| Formula | Case | Functional | Remark | Result |
|---|---|---|---|---|
| the reaction N2* → 2 N* on N-terminated ε-TaN(10-11) | - | optB88-vdW//rev-vdW-DF2 | not checked against measurements | reaction energy (each species adsorbed separately) -1.47 eV |
| Mo(110) (clean surface) | reaction C5H9O* → C4H9* + CO* at a full inhibitor layer of pivalic acid (bound by tBuCOOH → C5H9O* + O* + ½ H2; 2.6 per nm²), simulation cell cross-section 1.54 nm² | rev-vdW-DF2//r2SCAN+rVV10 | r2SCAN+rVV10 missed its lab check on layers' densities and losses; the products may lie far above their lowest places | reaction energy (to the adsorbed products) 1.69 eV |
| CH2OH(a) → CHOH(a) + H(a) on Al3Sc(111)-Al/Sc | - | optB88-vdW//rev-vdW-DF2 | not checked against measurements | reaction energy (each species adsorbed separately) -0.13 eV |
| formation of adsorbed carbon and boron atoms from BC adsorbed on Rh(211) | - | optB88-vdW//rev-vdW-DF2 | not checked against measurements | reaction energy (each species adsorbed separately) -0.66 eV |